Simulation summary

Task: estimate the r2SCAN+D3(BJ)-ATM result for monoclinic MgSr₅O₆ (No. 12) (+1% (100) biaxial strain).
Answer: min. optical phonon freq. at Γ (imag. as negative) -95.64 1/cm, orientationally averaged electronic relative permittivity εr,∞ 3.532 and polarization-averaged long-wavelength refractive index 1.879